Calculated properties

Compound & Space group & Method & G$_{Hill}$ [GPa] & VRH-averaged elastic modulus E [GPa] & Second-order elastic constant C$_{11}$ [GPa] & Second-order elastic constant C$_{12}$ [GPa] & Second-order elastic constant C$_{13}$ [GPa] & Second-order elastic constant C$_{33}$ [GPa] \\
\hline
Nb$_{2}$TaHfC$_{4}$ & R3m & PET-MAD-S 1.6 (machine-learned potential) & 149.6 & 371.6 & 433.6 & 123.9 & 166.3 & 379.3 \\
Hf$_{4}$TeSe$_{3}$H$_{4}$I$_{4}$ & R3m & rVV10 & 22.07 & 55.93 & 125.4 & 37.42 & 10.66 & 45.49 \\